First-principles data

revPBE gives Cu2SnMoTe6 (R3, rhombohedral) a density of states within about 0.2 eV of the Fermi level of 0.564 states/eV per atom.